Simulation summary

Calculations on LaFeCoC2 (I-4m2) with DFT-r2SCAN yield a phonon energy at 50% accumulation of the 77 K electrical resistivity of 14 meV.
With DFT-r2SCAN, we obtain for BaPt2P3 (#14) (for T = 300 K) a κph ∥ a of 2.8 W/(m·K), a LTC along the b-axis of 2.6 W/(m·K) and a phonon thermal conductivity parallel to c of 2.1 W/(m·K).